With TASK, we obtain for a neutral O vacancy (site 1 of 4) in Sn6GeO8 (P63mc) (30-atom cell) a calculated widest gap near the Fermi level of 1.877 eV and a calculated gap between filled and empty levels of 1.877 eV. Calculations on the point defect V_{H}× (10-fold site) in La2PoH4 (R-3m, #166) (49 atoms/cell) with HSE yield a calculated widest gap near the Fermi level of 1.088 eV, a calculated gap between filled and empty levels of 1.088 eV, a net spin moment of the cell of 1 μB and a largest spin moment on one atom of 0.091 μB. With HISS, we obtain for the point defect Ta_{Zr} (next to 3 S and 3 Se) in a sheet of Zr2TiS3Se3 (1 out of 6) (remark: doubtful: the run may have ended in a false, metastable or unconverged electronic or spin state) a calculated widest gap near the Fermi level of 1.085 eV, a calculated gap between filled and empty levels of 1.085 eV and a largest spin moment on one atom of 0.790 μB. Calculations on Ti substituting for Bi in Bi2S3O12 (C2/c) (1 in 4) with DD-r2SCANH (remark: doubtful) yield a calculated widest gap near the Fermi level of 5.363 eV. Calculations on Zn substituting for Hg (site 1 of 2) in MgHgSe2 (P1) (1 in 8) with r²SCAN yield a calculated widest gap near the Fermi level of 1.389 eV and a calculated gap between filled and empty levels of 1.389 eV. Calculations on Hf substituting for Sb in Ag3SbTe4 (Pmn21) (1 in 4) with r2SCAN+D3(BJ) yield a calculated widest gap near the Fermi level of 0.939 eV and a calculated gap between filled and empty levels of 0.000 eV. Calculations on the point defect Te_{Zn} in zinc silicate phase II (1 out of 8) with SOGGA yield a calculated widest gap near the Fermi level of 1.441 eV and a calculated gap between filled and empty levels of 1.163 eV. Experiment gives undoped Zn2SiO4 (willemite, R-3) a band gap of 5.4 eV. With r²SCAN, we obtain for the point defect N_{i}× in SrMg2N2 (P4mm, #99) (30 atoms/cell) a calculated widest gap near the Fermi level of 0.752 eV and a calculated gap between filled and empty levels of 0.752 eV.